Calculated properties

- Ba3Al2WO9 [P-3m1]: GGA-PBEsol static dielectric constant 28
- Fr2AgAuS2 [C2/m]: r2SCAN meta-GGA static dielectric constant 7
- Cs2KRhF6 [Fm-3m]: GGA-PBEsol static dielectric constant 7
- ordered Cs0.5Rb0.5Br [R-3m]: GGA-PBEsol static dielectric constant 6
- KRhO2 [P63/mmc]: GGA-PBEsol static dielectric constant 10
- LaYV2O8 [I-4], -3% biaxial strain in the (100) plane: GGA-PBEsol static dielectric constant 18
- YAg2GaS4 [I-4]: GGA-PBEsol static dielectric constant 9
- ordered Si0.5Ge0.5O2 [Cc], biaxial ε∥ = -0.8%, (001) plane: GGA-PBEsol static dielectric constant 5